Simulation summary

We ran DFT (PBEsol) on B11 AgTi (under uniaxial strain of +0.75% in the [100] direction) and found that its lowest ω$_{opt}$(Γ) (< 0 if imaginary) is 98.26 cm⁻¹. We ran DFT (PBE) on YInGa4Al2N8 (Pm) (+1.2% uniaxial strain along [100]) and found that its effective mass of electrons is 0.19 m₀. We ran GW (G₀W₀@PBE) on GaCu$_2$ScO$_4$ (#164) (+1.6% uniaxial deformation along [0001], cell otherwise fixed) and found that its calculated E$_g$^dir is 2.700 eV. We ran DFT (PBE) on Sn$_2$LaKO$_6$ (#123) (at 5 GPa) and found that its unit-cell edge length a is 4.049 Å, its c-axis lattice parameter is 8.177 Å, its volumetric mass density is 6.335 g/cm3, its average distance from each atom to its closest neighbor is 2.185 Å, its minimum distance from O to its nearest neighbors is 2.007 Å and its maximum distance from O to its first-shell neighbors is 2.081 Å.